First-principles data

Crystal	Symmetry	Case	Functional	Result
BaMgAl2	C2/m	-	HSE06	average DOS within approximately ±0.4 eV of the Fermi level 0.515 states/eV per atom
Ni-Au-Cu compound Ni₂AuCu	I-4m2	neutral missing Au atom, periodic cell with 32 atoms	PBEsol	average DOS within approximately ±0.4 eV of the Fermi level 1.322 states/eV per atom; spin polarization P close to the Fermi level -39.29 %; net magnetic moment of the simulation cell (spin only) 6.03 μ_B; max. atomic spin moment ms 0.424 μ_B